Calculated properties

crystal, space group, case, functional, remark, surface energy σ [J/m^2]
NiH (001) surface, Fm-3m, 9.2 Å film, DFT (PBE), doubtful: it includes the strain energy of another functional's geometry, 1.35
TaNiAl2 (100) surface, I-4m2, 7.5 Å film, SevenNet-l3i5 (machine-learned potential), -, 1.81
CdZn4S4Te, R3m, "(11-20) surface, 6.0 Å film", PET-OMAD-S+D3(BJ) (machine-learned potential), -, 0.63
TiNb2CN2, Imm2, "(010) surface, 8.7 Å film", PET-MAD-S 1.6 (machine-learned potential), -, 1.35
VWN2 (100) surface, Imm2, 5.7 Å film, DFT (PBE), -, 2.58
β-brass (CuZn), Pm-3m, "(110) surface, 12.5 Å film", MACE-MPA-0 (machine-learned potential), -, 1.02
NbP, I41md, "(110) surface, 8.2 Å film", PW91, doubtful: it includes the strain energy of another functional's geometry, 2.15
La3LuO6 (11-20) surface, P3m1, 5.8 Å film, PET-OMat-S (machine-learned potential), -, 0.99